Calculated properties

Crystal & Space group & System & Method & Remark & Result \\
\hline
gaseous H2NS & - & name: aminosulfanyl radical & ωB97M-V//ωB97X-D3(BJ) & not checked against measurements & adiabatic ionization energy 8.66 eV \\
electron-induced heterolytic cleavage AlHBr → AlBr⁺ + H⁻ in the gas phase & - & - & CCSD(T)//ωB97X-D3(BJ) & not checked against measurements & thermochemical threshold E$_{th}$(0 K) 9.84 eV \\
cubic CoSi$_{2}$ & Fm-3m & free-standing 1.23 nm thick (111) film, 12 atomic layers, both faces Si-terminated and cut 0.77 Å above the next Co layer, with 8.2 F atoms/nm² adsorbed in an ordered layer on the top face, 300 K, current along [10-1], by projection on atomic spheres & DFT-r2SCAN & - & ballistic conductance fraction on the F adatoms 0.8 %; ballistic conductance projected onto layer 1 from the top (Si), normalised to the total 2.3 %; ballistic conductance projected onto layer 2 from the top (Co), normalised to the total 16.2 %; ballistic conductance projected onto layer 3 from the top (Si), normalised to the total 2.1 %; ballistic conductance projected onto layer 4 from the top (Si), normalised to the total 2.1 %; ballistic conductance projected onto layer 5 from the top (Co), normalised to the total 16.5 % \\
alpha-Al$_{2}$O$_{3}$ & - & C$_\text{Al}$-O$_\text{i}$ associate, charge +1, atom: Al with 5 O at 1.81 to 1.94 Å, 3.8 Å from the defect & DFT-r2SCAN & - & net Bader charge on Al in the ground state 2.50 e; change in Al Bader charge relative to the perfect crystal -0.01 e \\
bare α-quartz SiO2(0001), closed by siloxane bridges & - & band of the torsion of CH3 bonded to N (one mode per cell) at the reacting site after the step Hf(NEtMe)4 → Hf(NEtMe)3* + NEtMe*, 1.4 nm² cell & r²SCAN+rVV10 & not checked against measurements; the product may have lower forms; less sure, as it couples to atoms that were held & integrated IR absorption intensity per cell, polarised along the surface normal 1.3 km/mol \\
amorphous La2Si2O7 & - & reaction Si-O + H2O → Si-OH + H-O of one molecule with one Si-O bond, at one 1.6 Å bond picked as typical, with the attacked Si bonded to 4 O, and the leaving O to 1 Si and 2 La at angles of 124° and 134° to the bond & r²SCAN+rVV10 & not checked against measurements; a learned potential made the glass; other bonds change too; the search is unsure in glasses with a metal & energy of the molecular precursor state relative to the gas-phase molecule plus the empty glass -0.69 eV \\
isolated neutral O–Cd atom pair & - & lowest electronic state found, relative to the separate atoms & scalar-relativistic LDA & not checked against measurements & pair interaction energy at an interatomic distance of 1.8 Å -2.150 eV; pair interaction energy at an interatomic distance of 2 Å -1.987 eV \\
wurtzite AlN with an In cation site fraction of 8.33% and every dopant column along c fully occupied & - & stress-free, Al44In4N48 cell, lowest unconstrained path found for polarization reversal in 48 formula units & r²SCAN+rVV10 & not checked against measurements & activation barrier for ferroelectric switching 92.9 meV per formula unit \\
isolated neutral Pd–Ba atom pair & - & lowest electronic state found, relative to the separate atoms & scalar-relativistic MP2 & not checked against measurements & pair interaction energy at an interatomic distance of 2.2 Å -2.501 eV \\
OH-covered wurtzite ZnO(0001) with 5.6 bridging OH groups per nm² & - & reaction O-ZnEt* + H2O → O-Zn(OH)* + C2H6 (co-reactant's ligand exchange; following O-H* + ZnEt2 → O-ZnEt* + C2H6; the grafted Zn is bonded to one O and one OH of the surface), 1.08 nm² cell & transition-state theory on rev-vdW-DF2//r²SCAN+rVV10 & r2SCAN+rVV10 missed its lab check on barriers; the barrier may be largely the molecule's release from another site; the polar slab has an unscreened field & log rate (base 10, s⁻¹ per free site) with the gas at 1 Torr as the initial state, at 200 °C 1.3; log rate (base 10, s⁻¹ per free site) with the gas at 1 Torr as the initial state, at 300 °C 1.1; log rate (base 10, s⁻¹ per free site) with the gas at 1 Torr as the initial state, at 400 °C 1.0; log10 k (s⁻¹) for barrier crossing from the adsorbed state, 100 °C -0.5; log10 k (s⁻¹) for barrier crossing from the adsorbed state, 200 °C 2.3; log10 k (s⁻¹) for barrier crossing from the adsorbed state, 300 °C 4.0 \\
Si–N bond-breaking reaction between H$_{3}$PO$_{4}$ and Si(NH$_{2}$)$_{3}$-NH$_{2}$ (silicon nitride in the cluster approximation) under aqueous conditions & - & 3 further explicit waters, etchant at 1 mol/L, associative path & r²SCAN-D4/SMD//B3LYP-D4 & this method missed its lab check; ωB97M-V's Si-N barriers are far below those from measured etch rates & largest free energy barrier at 25 °C measured from the reactants or any preceding minimum 42.2 kJ mol⁻¹; log₁₀(k$_{TST}$/s⁻¹) per bond (25 °C, [etchant] = 1 M) 5.4 \\
isolated neutral O–Ba atom pair & - & lowest electronic state found, head-on collision, by centre-of-mass energy & scalar-relativistic Hartree-Fock & not checked against measurements & r$_{min}$(E = 1 eV) 1.532 angstrom; r$_{min}$(E = 3 eV) 1.476 angstrom; r$_{min}$(E = 10 eV) 1.330 angstrom; r$_{min}$(E = 30 eV) 1.154 angstrom; r$_{min}$(E = 100 eV) 0.934 angstrom; r$_{min}$(E = 300 eV) 0.707 angstrom \\
bond-breaking step that turns adsorbed SiClCH3 into adsorbed SiCH3 plus chlorine adatom on Co/Si-terminated CoSi(100) & - & - & r²SCAN+rVV10//rev-vdW-DF2 & not checked against measurements; the slab's lower magnetic state isn't used & reaction energy E$_{rxn}$, non-interacting separate adsorbates 0.11 eV \\
Si substituting for Ti at the coincidence interface of C54 TiSi2(001) with Ru(0001) & - & one antisite atom per 0.79 nm², matched at 1:3 surface cells, rotated by 29.9°, Ru strained by 2% and 1.4%, with a the shortest axis and c the longest & DFT-r2SCAN & not checked against measurements; an idealized interface, with no sites tried inside the Ru & minimum segregation energy over all sites, relative to a substitutional site in bulk TiSi$_{2}$ (negative if bound) -2.65 eV \\
isolated neutral Ti–Os atom pair & - & lowest electronic state found, classical scattering by the repulsive part of the potential, Ti striking Os at rest, by laboratory energy & scalar-relativistic r²SCAN & not checked against measurements & nuclear stopping cross-section ε$_{n}$ at an incident energy of 125 eV 156 eV Å²; nuclear stopping cross-section ε$_{n}$ at an incident energy of 375 eV 313 eV Å²; nuclear stopping cross-section ε$_{n}$ at an incident energy of 1252 eV 607 eV Å²; nuclear stopping cross-section ε$_{n}$ at an incident energy of 3755 eV 983 eV Å² \\
intermediate in the aqueous cleavage of the Si-C bond of Si(CH2SiH3)2(OH)-CH2SiH3 (a cluster model of SiC or SiCO) by F⁻ & - & 3 further explicit waters, etchant at 1 mol/L, associative path; at this point: adduct & ωB97M-V/SMD//B3LYP-D4 & - & bond order (Wiberg) of the Si–C linkage to the departing fragment 0.78; net atomic charge of the silicon centre from intrinsic atomic orbitals 1.56 e; leaving-carbon IAO charge -1.07 e; Wiberg bond order of the new Si–F bond 0.41 \\